DFT results

crystal, symmetry, system, method, remark, result, expt.
B2 RuSi, -, "neutral point defect V_Si, 32 atoms/cell", r2SCAN, doubtful, density of states N(E) averaged over approximately E_F ± 0.4 eV 0.242 states/eV per atom, -
(11-20) PbMgSSe surface, R3m, 4.0 Å thick layer, PBE, -, surface formation energy 0.19 J/m^2, -
Sr2InSbN4, C2/m, -, MACE-MPA-0 (machine-learned potential), -, atomic volume 14.9 Å³ per atom, -
Sc2Ge2S5, P-3m1, -, rev-vdW-DF2, -, length of lattice vector a 3.760 Å; c-axis length 15.18 Å; calculated density 3.534 g/cc; mean nearest-neighbour (NN) spacing 2.597 Å; average interlayer spacing 15.18 Å, -
Sb4Se3Te3, Pm, "sheet, 2 layers", PBE+D3(BJ), -, mean nearest-neighbour (NN) spacing 2.878 Å; thickness t measured between outermost atomic centres 17.08 Å; average interlayer spacing 9.741 Å, -
CaNaBO3, C2/c, -, r2SCAN, -, length of lattice vector a 5.089 Å; unit-cell edge length b 9.530 Å; c-axis length 6.197 Å; angle between the a and c axes of the conventional cell 103.2 °, -
monoclinic In2Ge2O7, -, "point defect Pb_In, 1 in every 6 substituted", PBE+D3(BJ), -, total magnetization of the cell 0.926 μ_B; highest spin moment of any atom 0.293 μ_B, -
Pt3PdGe2Si2, Pm, -, r2SCAN, doubtful: it includes the strain energy of another functional's geometry, excess enthalpy over a mechanical mixture of Pmc21 Pt2GeSi and Pmc21 Pd2GeSi -5.205 meV per atom, -
Sr2PtAgAs2, P-6m2, -, PBEsol, -, density of states N(E) averaged over approximately E_F ± 0.2 eV 0.345 states/eV per atom; Voigt–Reuss–Hill shear modulus 33.32 GPa; modulus of elasticity (Hill average) 86.03 GPa; c11 148.2 GPa; c12 80.11 GPa; c13 31.83 GPa, -
TiZrC2, Pmmn, -, LDA, -, density of states N(E) averaged over approximately E_F ± 0.2 eV 0.144 states/eV per atom, -
1T-SnSe2, P-3m1, "2D sheet, 3 monolayers", MACE-MPA-0+D3(BJ) (machine-learned potential), -, energy of cleavage 0.39 J/m^2, -
(10-10) wurtzite CdSe surface, P63mc, 11.4 Å thick layer, PBEsol, -, computed E_g^dir 1.085 eV, "bulk CdSe (wurtzite, P63mc): band gap = 1.73 eV (at Γ)"
(11-20) PbSrF4 surface, R-3m, 6.2 Å thick layer, PBEsol, -, mean nearest-neighbour (NN) spacing 2.439 Å; extent of the slab's atomic coordinates along the surface normal 3.982 Å; shortest interatomic contact 2.401 Å, -
Sn2ZrS6, C2/m, "2D sheet, thickness 1 layer", PET-OMat-S+D3(BJ) (machine-learned potential), -, energy of cleavage 0.33 J/m^2, -
Sn5C4Ge, Cm, "neutral point defect V_C (site 1 of 4), 30 atoms/cell", r2SCAN, -, density of states N(E) averaged over approximately E_F ± 0.4 eV 0.178 states/eV per atom, -
InGa3S4, P3m1, "Zn substituting for In, 1 in 4", SevenNet-l3i5 (machine-learned potential), doubtful: it includes the strain energy of another functional's geometry, substitution energy E_sub 0.48 eV, -
RhFe, -, "film with its surfaces parallel to the (110) planes, slab thickness of about 8 Å", PBEsol, -, computed bandgap energy 0.00 eV, -
Ru6Ga5Al, Pmmm, "Cu substituting for Ru (next to 8 Ga), 8.33% Cu", r2SCAN, -, density of states N(E) averaged over approximately E_F ± 0.4 eV 0.601 states/eV per atom, -
WSnNb2S4Se4, Pmm2, -, PET-OMAD-S (machine-learned potential), doubtful: it includes the strain energy of another functional's geometry, excess enthalpy over a mechanical mixture of Pmm2 NbWS2Se2 and Pmm2 NbSnS2Se2 48.89 meV per atom, -
Al3PdNi2Y3, P-6, -, MACE-MPA-0 (machine-learned potential), -, Voigt–Reuss–Hill shear modulus 36.81 GPa; modulus of elasticity (Hill average) 95.55 GPa; highest zone-center phonon frequency of the computed cell 262.3 1/cm; excess enthalpy over a mechanical mixture of P-62m YPdAl and P-62m YNiAl -2.644 meV per atom; Poisson's ratio from the Hill-averaged bulk and shear moduli 0.298; polycrystalline P-wave velocity 4.818 km/s, -
GeBi4Te7, P-3m1, "point defect As_Te (site 2 of 4), with 4.76% arsenic", rev-vdW-DF2, -, length of lattice vector a 4.365 Å; c-axis length 23.81 Å; average of the 6 shortest interatomic distances from the doping site 3.076 Å; per-atom volume change ΔV/V_0 -1.820 %, -
(001) Co2C surface, Pnnm, 4.2 Å thick layer, LDA, -, surface formation energy 3.49 J/m^2, -
(11-20) Hg2Na surface, P6/mmm, 10.3 Å thick layer, PET-OMat-S (machine-learned potential), -, surface formation energy 0.29 J/m^2, -
Zn2YLaCs2Te6, C2/m, -, PET-MAD-S 1.6 (machine-learned potential), -, Voigt–Reuss–Hill shear modulus 11.16 GPa; modulus of elasticity (Hill average) 27.91 GPa; highest zone-center phonon frequency of the computed cell 191.4 1/cm; excess enthalpy over a mechanical mixture of Cmcm CsLaZnTe3 and Cmcm CsYZnTe3 2.030 meV per atom; Poisson's ratio from the Hill-averaged bulk and shear moduli 0.250; polycrystalline P-wave velocity 2.572 km/s, -